First-principles data

| formula | method | remark | Allen-Feldman thermal conductivity at 300 K [W/(m K)] | thermal diffusivity at 300 K [mm²/s] |
|---|---|---|---|---|
| melt-quenched amorphous TiO2-TeO2 (molar ratio 51:49) | r2SCAN+rVV10 | a learned potential made the glass; this method failed its lab check; its conductivities tend to be low | 0.718 | 0.316 |
| amorphous Hf48Y20Al17La15 oxide | r2SCAN+rVV10 | a learned potential made the glass; this method failed its lab check; its conductivities tend to be low | 0.814 | 0.335 |
| amorphous C89Si11 at 3.146 g/cm³ | r2SCAN+rVV10 | a learned potential made the glass; this method failed its lab check; its conductivities tend to be low | 1.66 | 0.772 |
| melt-quenched amorphous Hf0.54Al0.23Si0.23O0.75N0.75 | r2SCAN+rVV10 | a learned potential made the glass; this method failed its lab check; its conductivities tend to be low | 0.740 | 0.317 |
| melt-quenched amorphous Te55Sb32Se13 | r2SCAN+rVV10 | a learned potential made the glass; this method failed its lab check; its conductivities tend to be low | 0.155 | 0.132 |
| melt-quenched amorphous Te59As30Se11 | r2SCAN+rVV10 | a learned potential made the glass; this method failed its lab check; its conductivities tend to be low | 0.130 | 0.107 |
| amorphous Hf64Sc28Al8 oxynitride with 22% N | r2SCAN+rVV10 | a learned potential made the glass; this method failed its lab check; its conductivities tend to be low | 0.820 | 0.331 |
| melt-quenched amorphous S74As26 | r2SCAN+rVV10 | a learned potential made the glass; this method failed its lab check; its conductivities tend to be low | 0.174 | 0.125 |
| melt-quenched amorphous Y2O3–HfO2–TiO2 (37 mol% Y2O3, 46.6 mol% HfO2, 16.4 mol% TiO2) | r2SCAN+rVV10 | a learned potential made the glass; this method failed its lab check; its conductivities tend to be low | 0.866 | 0.355 |
| amorphous Zr41Si33Hf26 oxide | r2SCAN+rVV10 | a learned potential made the glass; this method failed its lab check; its conductivities tend to be low | 0.753 | 0.338 |
| melt-quenched amorphous SnO2–SiO2–In2O3 (62.6 mol% SnO2, 25.7 mol% SiO2, 11.7 mol% In2O3) | r2SCAN+rVV10 | a learned potential made the glass; this method failed its lab check; its conductivities tend to be low | 0.687 | 0.296 |
| amorphous Zn70Zr30 oxide | r2SCAN+rVV10 | a learned potential made the glass; this method failed its lab check; its conductivities tend to be low | 0.896 | 0.335 |
| melt-quenched amorphous Ge42Se29Te29 | r2SCAN+rVV10 | a learned potential made the glass; this method failed its lab check; its conductivities tend to be low | 0.157 | 0.119 |
| melt-quenched amorphous Te82Ag18 | r2SCAN+rVV10 | a learned potential made the glass; this method failed its lab check; its conductivities tend to be low | 0.175 | 0.137 |
| amorphous Ge41As20Te31Se8 | r2SCAN+rVV10 | a learned potential made the glass; this method failed its lab check; its conductivities tend to be low | 0.165 | 0.120 |
| amorphous As40Ge10Te50 | r2SCAN+rVV10 | a learned potential made the glass; this method failed its lab check; its conductivities tend to be low | 0.132 | 0.105 |
| melt-quenched amorphous SiO0.18N1.21 | r2SCAN+rVV10 | a learned potential made the glass; this method failed its lab check; its conductivities tend to be low | 1.41 | 0.682 |
| melt-quenched amorphous SiO0.63N0.91 | r2SCAN+rVV10 | a learned potential made the glass; this method failed its lab check; its conductivities tend to be low | 1.19 | 0.604 |
| amorphous Hf33Al29La25Zr13 oxide | r2SCAN+rVV10 | a learned potential made the glass; this method failed its lab check; its conductivities tend to be low | 0.778 | 0.335 |
| amorphous Hf50Al26Zr15La9 oxynitride with 31% N | r2SCAN+rVV10 | a learned potential made the glass; this method failed its lab check; its conductivities tend to be low | 0.784 | 0.326 |
| melt-quenched amorphous TiO2-ZrO2 (molar ratio 85:15) | r2SCAN+rVV10 | a learned potential made the glass; this method failed its lab check; its conductivities tend to be low | 1.19 | 0.447 |
| melt-quenched amorphous Hf0.76Al0.14Si0.05Zr0.05O1.11N0.55 | r2SCAN+rVV10 | a learned potential made the glass; this method failed its lab check; its conductivities tend to be low | 0.798 | 0.321 |
| melt-quenched amorphous Al0.56Si0.44O1.59N0.08 | r2SCAN+rVV10 | a learned potential made the glass; this method failed its lab check; its conductivities tend to be low | 1.13 | 0.536 |
| melt-quenched amorphous Ta2O5–Al2O3–La2O3 (63 mol% Ta2O5, 24 mol% Al2O3, 13 mol% La2O3) | r2SCAN+rVV10 | a learned potential made the glass; this method failed its lab check; its conductivities tend to be low | 0.691 | 0.312 |